SCAN gives a sheet of Bi1 Nb1 Se4 (uniaxial strain of +1.5% in the sheet plane, transverse to the shortest primitive vector) a work function of 5.66 eV.